Task: estimate the DFT-HSE06 result for MgZn2HgSSe3 (space group Pm, #6) (remark: doubtful: it includes the strain energy of another functional's geometry).
Answer: mixing enthalpy with respect to Pm Mg3HgSSe3 and Pm Zn3HgSSe3 1.671 meV/atom